Task: estimate the DFT (r2SCAN) result for an In atom (bonded to 6 O; 3.26 Å from the defect) at an O vacancy (charge +2; the missing O was bonded to 2 Ga and 1 Zn; nearest metals Zn at 2.3 Å, Ga at 2.5 Å, Ga at 2.7 Å, In at 3.3 Å and Ga at 3.8 Å) in amorphous InGaZnO4 of low density (5.24 g/cm³) (remark: such values missed their lab check, which had only other elements; a learned potential made the glass; includes a lasting rearrangement of the glass).
Answer: ¹¹⁵In NQCC (C_Q) -322 MHz and ηQ 0.49